Simulation summary

According to r2SCAN+rVV10 with HSE06 band edges, a N-for-Se substitution (N<sub>Se</sub>) in Cd<sub>4</sub>SeS<sub>3</sub> in No. 160 (at the chemical potential limit most favorable to the defect) (remark: further charges may be stable) has a formation energy for E<sub>F</sub> in the middle of the band gap of 2.76 eV. At the r²SCAN level, the (001) surface plane of Fe-Co-Sn compound FeCoSn<sub>2</sub> in No. 10 (outermost layer a half layer of CoSn, subsurface Sn and 2 Fe) shows an E<sub>vac</sub> − E<sub>F</sub> of 4.34 eV. At the r2SCAN+rVV10 level, the (110) surface plane of AgInSiSe<sub>4</sub> in No. 82 (outermost layer a half layer of Se, subsurface In and, on the other side, outermost layer a half layer of Se, subsurface Se and AgSi) shows a γ<sub>avg</sub> of 0.75 J/m² and a mean direction-averaged surface stress (tensile positive) of 0.3 N/m. According to PBE0, a defect pair of an Al-for-Hf substitution and a Si-for-Hf substitution (Al<sub>Hf</sub>–Si<sub>Hf</sub>) in baddeleyite-type HfO<sub>2</sub> (remark: the host may rearrange around Al_Hf–Si_Hf(+1)) has an E(0/+1) - E<sub>VBM</sub> of 0.97 eV.